Crystal  Symmetry  Theory  Result
tetragonal SrNi₂P₂  I4/mmm, no. 139  HSE06  electronic DOS in a window of about ±0.2 eV centered on the Fermi energy 0.427 states/eV per atom
NbNi7  Fm-3m  r2SCAN  electronic DOS in a window of about ±0.2 eV centered on the Fermi energy 0.909 states/eV per atom; spin polarisation in the vicinity of the Fermi level -70.47 %; largest local spin magnetic moment μ_spin 0.961 μ_B